1. HgZn(AsO<sub>4</sub>)(OH) [Pnma]: r2SCAN rigidity modulus 35.0 GPa, Young's modulus (Y) 90.8 GPa, Poisson's ratio 0.30, density 6.68 g cm⁻³, B 67.4 GPa, universal elastic anisotropy (A<sub>U</sub>) 0.68